Calculated properties

Task: estimate the WC result for As1 In4 P3 (space group P4̄3m) (remark: doubtful: it includes the strain energy of another functional's geometry).
Answer: energy of mixing from InP and InAs in the F-43m structure 4.830 meV/atom

Q: What does DFT-LDA give for As3 In4 P1 (space group P4̄3m) (remark: doubtful: it includes the strain energy of another functional's geometry)?
A: The energy of mixing from InP and InAs in the F-43m structure is 4.322 meV/atom.